Computed values

- baddeleyite-type HfO2, defect pair of Y substituting for Hf and Sc substituting for Hf (YHf–ScHf), charge -1, spin 1/2, about C1 symmetry, nucleus: O with 3 Hf at 2.04 to 2.18 Å, 2.7 Å from the atom with the most spin: r²SCAN on HSE06 geometries (remark: this charge is never the stable one; the sign means little, as η is near 1) e²qQ/h for ¹⁷O -1.57 MHz